Simulation summary

We ran r²SCAN+U on Fe3Sb2O10 (P4_2/mnm) (remark: the magnetic order is undecided) and found that its net spin moment is 0.27 μ_B/atom.
When TiGe6NbMoF24 (P1) is calculated with r²SCAN+U+rVV10 (remark: the magnetic order is undecided), the net spin moment is 0.09 μ_B/atom.
We ran DFT (r2SCAN) on YScNb18V18C38 (R-3) (remark: the magnetic order is undecided) and found that its net spin moment is 0.00 μ_B/atom.
When AsSeBr (P2_1/c) is calculated with r²SCAN+rVV10, the net spin moment is 0.00 μ_B/atom.
When CrTa16Mo7O48 (P1) is calculated with r²SCAN+U (remark: the magnetic order is undecided), the net spin moment is 0.03 μ_B/atom.
When intermetallic Sc4ZrNb3Al6 (P6mm) is calculated with DFT (r2SCAN), the net spin moment is 0.00 μ_B/atom.
When bismuth thorium hafnium oxide (Bi2ThHfO7) (Cmcm) is calculated with DFT (PBEsol), the net spin moment is 0.00 μ_B/atom.
We ran r²SCAN+rVV10 on TlAsO4 (I4_1/amd) and found that its net spin moment is 0.00 μ_B/atom.